Calculated properties

Task: estimate the HSE06 ΔSCF on r2SCAN+rVV10 geometries result for an N atom (in a molecule with no bond to the surface; bonded to 2 C and Hf; one of 3 alike) of intact adsorbed HfCp(NMe2)3 on (101) surface of α-cristobalite SiO2 bearing 2.4 trimethylsiloxy and 2.4 OH groups per square nanometer (coverage = 0.61/nm2) (remark: not checked against measurements; one of several forms of this termination).
Answer: core-level N 1s binding-energy shift (relative to N bonded to 2 C and Hf in gaseous HfCp(NMe2)3, a mean over 3 such atoms) -0.74 eV

Q: What does r2SCAN+rVV10 give for the etch step (*Ge)2(*GeH)GeI + I(g) → (*Ge)(*GeH)GeI2 + *Ge• (I• breaking the Ge-Ge back bond) on dimer-reconstructed Ge(100)-(2×1) surface with each dimer atom capped by one H (surface area of 1.28 nm² per cell) (remark: not checked against measurements; without the halogen atom's spin-orbit coupling)?
A: The adsorption energy before reaction (negative if bound) is -0.64 eV.

Q: What does r²SCAN give for the F_O defect in a-In-Zn-O (In/Zn = 1/3) (O site originally coordinated by three Zn at 1.97, 1.99 and 2.06 Å and one In at 2.22 Å) (remark: a learned potential made the glass; not checked against measurements; one site in one model)?
A: The Fermi level, counted upwards from the conduction band minimum, at which the ion takes two electrons and parts into a neutral O vacancy and a distant ion (charge +1) is 1.16 eV.

Task: estimate the r²SCAN result for a Cu-on-Ga substitution (Cu_Ga) in zinc-blende gallium antimonide (lowest-energy configuration for each charge state) (remark: not checked against measurements).
Answer: relaxation volume (charge -1, Fermi level at the valence band top) -9.3 Å³, relaxation volume (charge -1, Fermi level at the conduction band bottom) -31.9 Å³, slope of the formation energy with tensile biaxial strain in the (001) plane (charge -1, Fermi level at the valence band top) 36 meV/%, slope of the formation energy with tensile strain under uniaxial stress along [110] (charge -1, Fermi level at the valence band top, minimum over orientations) -5 meV/% and slope of the formation energy with tensile strain under uniaxial stress along [110] (charge -1, Fermi level at the valence band top, maximum over orientations) 39 meV/%

Q: What does RPBE//rev-vdW-DF2 give for the reaction Ni(PF3)* → Ni* + PF3* on Al-terminated Ni2Al3(10-11) (remark: this method puts whole depositions too far uphill; an adsorbate has partly split)?
A: The reaction energy (each species adsorbed separately) is 0.01 eV.

Task: estimate the LAK result for a Ru vacancy in a stack of amorphous Al2O3 between Ru(0001) electrodes (in the electrode, 4.2 Å from interface 1, coordinated by 12 Ru, 10.5×10¹³ cm⁻²) (remark: one site in one model; far spins add noise; not checked against measurements).
Answer: formation energy at the electrode's Fermi level (against hcp Ru) 2.27 eV

Task: estimate the HSE result for the Be–Be complex (Be_Si–Be_Si) in 4H-silicon carbide (lowest-energy configuration for each charge state) (remark: not checked against measurements).
Answer: transition level above the valence band top at a hydrostatic volume change of -1.5% (0/-1) 0.317 eV, transition level above the valence band top at a hydrostatic volume change of +1.5% (0/-1) 0.306 eV, transition level above the valence band top at -1% strain under uniaxial stress along [100] in the most favourable orientation (0/-1) 0.264 eV and transition level above the valence band top at +1% strain under uniaxial stress along [100] in the most favourable orientation (0/-1) 0.274 eV

Q: What does collision-limit rate theory on ωB97M-V//ωB97X-D3(BJ) give for Ta(NH2)F4 + NH3 → Ta(NH2)2F3 + HF (gas-phase protonolysis) (remark: this method missed its lab check on rates; no saddle was found, and the real rate may be far lower)?
A: The log10 of an upper bound on the rate constant in cm³ molecule⁻¹ s⁻¹ (100 °C, high-pressure limit) is -19.9, the log10 of an upper bound on the rate constant in cm³ molecule⁻¹ s⁻¹ (200 °C, high-pressure limit) is -17.6, the log10 of an upper bound on the rate constant in cm³ molecule⁻¹ s⁻¹ (300 °C, high-pressure limit) is -16.1 and the log10 of an upper bound on the rate constant in cm³ molecule⁻¹ s⁻¹ (400 °C, high-pressure limit) is -15.0.

Task: estimate the HSE result for the H–Ba complex (H_i–Ba_Hf) in monoclinic hafnium oxide (lowest-energy configuration for each charge state) (remark: it may have changed its form; not checked against measurements).
Answer: transition level above the valence band top at -2% biaxial strain in the (001) plane (-1/-3) 4.225 eV and transition level above the valence band top at -1% strain under uniaxial stress along [100] (-1/-3) 4.376 eV

Task: estimate the r²SCAN result for the Sb–Sb complex (Sb_Si–Sb_Si) in diamond cubic silicon (spin magnetic moments of 0 and 1 μB in charge states +2 and +1, respectively) (remark: the pair isn't bound at some charges; depends on the cell's size; such energies were too low in their lab check).
Answer: vertical emission energy if radiative (electron capture at charge +2) 0.22 eV, vertical photoionization energy (electron release from charge +1) 0.23 eV, vertical emission energy if radiative (hole capture at charge +1) 0.54 eV and vertical photoionization energy (hole release from charge +2) 0.56 eV

Task: estimate the PBE0-D3(BJ)//ωB97X-D3(BJ) result for the post-reactive complex for TaH(CH3O)4 + SiH4 → TaH2(CH3O)3 + SiH3OCH3 (ligand exchange, gas phase) (2S+1 = 1) (remark: not checked against measurements).
Answer: enthalpy at 298 K relative to the separated reactants 11.6 kJ/mol

Q: What does r2SCAN+rVV10 + spin-orbit coupling give for Hf adatom defect on a suspended 1T-HfS2 monolayer (remark: such values missed their lab check)?
A: The transition level above valence band (+2/+1) is 0.64 eV, the transition level below conduction band (+2/+1) is 0.92 eV, the transition level relative to the vacuum level (+2/+1) is -6.00 eV, the transition level above valence band (+1/0) is 1.03 eV, the transition level below conduction band (+1/0) is 0.54 eV and the transition level relative to the vacuum level (+1/0) is -5.61 eV.

Task: estimate the r2SCAN + a Boltzmann size-effect model result for Pd2In [Pnma] (Fuchs–Sondheimer p = 0, no grain-boundary scattering, averaged over orientations) (remark: not checked against measurements; its bulk resistivity comes from a calculation that missed its lab check).
Answer: square-wire resistivity at 295 K (5 nm wide) 44.8 μΩ cm, square-wire resistivity at 295 K (10 nm wide) 29.2 μΩ cm, square-wire resistivity at 295 K (20 nm wide) 21.1 μΩ cm and square-wire resistivity at 295 K (50 nm wide) 16.3 μΩ cm

Q: What does r²SCAN give for Mo substituting for W at the (103)[010] symmetric tilt grain boundary in C11b WSi2 (substituting for W on the boundary plane, one solute atom per 1.00 nm²) (remark: not checked against measurements)?
A: The segregation energy from a substitutional site in bulk WSi2 (negative if bound) is -0.02 eV.

Q: What does B3LYP-D4/C-PCM give for the first transition state in the aqueous cleavage of the Si-O bond of Si(OH)3-OH by OH⁻ (6 further explicit waters, etchant at 1 mol/L, associative path; at this point: Si-O forms and H transfer)?
A: The Si-O distance (bond to the leaving group) is 1.652 Å, the magnitude of the imaginary frequency is 198 cm-1, the Si-O distance (forming bond) is 2.355 Å and the angle between the forming bond and the bond to the leaving group is 83 degrees.

Q: What does HSE give for tetragonal P42/nmc HfO2 with Y and V substituting 3.12% and 3.12% of the cations, respectively (fully relaxed Hf30YVO64 supercell, one special quasi-random structure) (remark: the same calculation in r2SCAN+rVV10 missed its lab check; the tetragonal cell is distorted, and is tetragonal only on average; the cell is held, and may deform if free; linear only in small fields)?
A: The mean static permittivity (at fixed strain) is 31.4, the lowest principal static permittivity (at fixed strain) is 18.6, the middle principal static permittivity (at fixed strain) is 33.4 and the highest principal static permittivity (at fixed strain) is 42.1.